Calculated properties

Formula & Symmetry & Case & Theory & Computed bandgap [eV] \\
\hline
ZrSn₂ & I4/mcm, #140 & on the lattice of NbSn2 & HSE06 & 0.00 \\